Computed values

| compound | symmetry | case | functional | specific surface energy [J/m2] |
|---|---|---|---|---|
| Sm2Ta2O7Cl2 | C2/m | (010) surface, ending in Sm2Ta2O7Cl2 over Sm2Ta2O7Cl2 | r2SCAN | 1.10 |
| ScInW2O8 | P-3m1 | (01-12) surface, ending in O over O | r²SCAN+U | 0.29 |
| Ba2GeP2 | P21/c | (001) surface, ending in Ge over Ba | r²SCAN+rVV10 | 0.67 |
| (001) Ca$_3$AlP$_3$ surface | Pnma, #62 | half a plane of Ca termination above Ca | r2SCAN | 0.69 |